When the (1 0 0) facet of marcasite-type ruthenium dinitride (8.1 Å thin film) is calculated with PBEsol, the WF is 4.62 eV.
When a neutral Y vacancy in Y2PdCu3Ga4 (P-4m2) (30-atom cell) is calculated with PBEsol, the mean density of states in a window of roughly ±0.4 eV centred on E_F is 0.482 states/eV per atom.
When the (1 0 0) facet of CsO4OsRb (I-4) (16.6 Å thin film) is calculated with HSEsol+SOC, the calculated E_g^dir is 2.269 eV.
When Rh substituting for Zn in LiNbO3-type ZnTiO3 (R3c) (1 in 8) is calculated with r2SCAN+D3(BJ)-ATM, the energy of substitution is 3.07 eV.
We ran HISS on the (0 1 0) facet of wolframite-type magnesium molybdate (P2/c) (17.1 Å thin film) and found that its electron affinity is 3.70 eV.
We ran HSE06 on a (11-20)-cut slab of palladium diselenide (with a thickness of about 8 Å) and found that its calculated electronic band gap is 0.00 eV.
We ran LDA on the (11-20) facet of AgIn2Ni2 (P3m1) (8.6 Å thin film) and found that its calculated electronic band gap is 0.00 eV.
We ran PBEsol+SOC on InNp2Rh2 (P4/mbm) and found that its net magnetization is 1.11 μ_B/atom.
We ran r2SCAN on a neutral gallium-on-aluminum antisite (Ga(Al)) (site 1 of 2) in ordered Ga0.25Al0.75Sb (Pmm2) (relative to the pure elements, supercell of 32 atoms) and found that its defect formation energy is 0.08 eV.
When B2FeNi3 (C2) is calculated with AM05, the mean density of states in a window of roughly ±0.4 eV centred on E_F is 0.717 states/eV per atom, the spin polarization near the Fermi level is -25.47 % and the maximum spin magnetic moment on a single atom is 1.844 μB.
We ran HSE06 on the (1 0 0) facet of Cu2GeSSe2 (Cmc21) (5.8 Å thin film) and found that its calculated E_g^dir is 2.080 eV.
When the (11-20) surface of MgZnS2 (P3m1) (3.9 Å film) is calculated with HSE06, the calculated E_g^dir is 4.456 eV.
When AlMg4Sn (P4/mmm) is calculated with PET-MAD-S 1.6 (machine-learned potential), the lowest optical phonon frequency at Γ (imaginary shown as negative) is 100.0 cm⁻¹.
We ran r2SCAN on the (0 1 0) facet of AlRu3Sc2 (Cmmm) (13.1 Å thin film) and found that its E_surf is 2.02 J/m2.
We ran PBEsol on O5Sr2W (C2) and found that its volume per atom is 17.1 A^3/atom.
When AlIrO4 (Cmmm) is calculated with r2SCAN, the volume per atom is 9.8 A^3/atom.
When SrCa2Al (P4mm) is calculated with r2SCAN, the mean density of states in a window of roughly ±0.2 eV centred on E_F is 0.748 states/eV per atom and the ⟨v_F⟩ is 4.117 10⁵ m/s.
We ran PBEsol on the (1 0 0) facet of AlAsGaN (Pmn21) (5.2 Å thin film) and found that its E_surf is 0.94 J/m2.
When the (1 0 0) facet of Au6Mn2Pd3 (C2/m) (8.6 Å thin film) is calculated with r2SCAN, the mean density of states in a window of roughly ±0.2 eV centred on E_F is 0.354 states/eV per atom, the spin polarization near the Fermi level is -3.90 % and the maximum spin magnetic moment on a single atom is 4.362 μB.
When AuMoV2 (P4/nmm) is calculated with r2SCAN, the cell parameter a is 3.097 Å, the lattice parameter c is 12.40 Å, the crystallographic density D_x is 11.02 g/cc, the average nearest-neighbor distance ⟨d_NN⟩ is 2.640 Å and the shortest interatomic contact is 2.607 Å.
When the (010) surface of SrSn2Te3 (C2/m) (6.8 Å film) is calculated with r2SCAN, the average nearest-neighbor distance ⟨d_NN⟩ is 3.173 Å, the film thickness t from the outermost nuclear positions is 4.837 Å and the shortest interatomic contact is 3.089 Å.
When the (0 0 1) facet of Cr4S8Sn (F-43m) (10.0 Å thin film) is calculated with HSEsol, the net magnetization is 0.92 μ_B/atom.
We ran MACE-MPA-0 (machine-learned potential) on Hf3MnZr2 (Cmmm) (remark: without LO-TO splitting) and found that its ω_max(Γ) is 196 cm⁻¹.
We ran PET-OMat-S (machine-learned potential) on a neutral arsenic vacancy (V(As)) (site 2 of 3) in AgAs4Cu3Sr2 (P-4m2) (relative to the pure elements, supercell of 30 atoms) and found that its defect formation energy is 0.56 eV.
When the (11-20) facet of AgLa2Si3 (P-6m2) (8.4 Å thin film) is calculated with MVS (remark: doubtful), the mean density of states in a window of roughly ±0.2 eV centred on E_F is 0.578 states/eV per atom.
We ran BEEF-vdW on the (0 1 0) facet of BrLiO2Po (P21/m) (6.1 Å thin film) and found that its valence band maximum below the vacuum level is 6.33 eV.
When a neutral iron-on-lanthanum antisite (Fe(La)) in lanthanum orthoferrite (Imma) (calculated in a cell of 40 atoms) is calculated with BEEF-vdW, the mean density of states in a window of roughly ±0.4 eV centred on E_F is 0.598 states/eV per atom, the spin polarization near the Fermi level is -51.45 %, the total spin moment m_s of the cell is 35.77 μB and the maximum spin magnetic moment on a single atom is 3.850 μB.
When Ca3Mg7Ag4 (C2/m) is calculated with PBEsol, the mean density of states in a window of roughly ±0.4 eV centred on E_F is 0.533 states/eV per atom.
We ran PET-MAD-S 1.6 (machine-learned potential) on a neutral Pb-on-Te antisite (next to 3 Pb and 3 Sn) in Pb2CdSnTe4 (R3m) (32-atom cell, from the pure elements) and found that its defect formation energy is 1.75 eV.
When arsenic replacing sulfur (As(S)) (site 2 of 7) in S7Sn3TeTi (P3m1) (1/21 substitution) is calculated with MS-B86bl, the mean density of states in a window of roughly ±0.4 eV centred on E_F is 0.306 states/eV per atom.
We ran r2SCAN+SOC on In2TaTi3 (P4/mmm) and found that its mean density of states in a window of roughly ±0.4 eV centred on E_F is 0.799 states/eV per atom.
When Cl substituting for O (4-fold site) in RbFeS2O8 (P-3) (1 in 24) is calculated with r2SCAN (remark: not the ground state), the energy of substitution is 2.17 eV.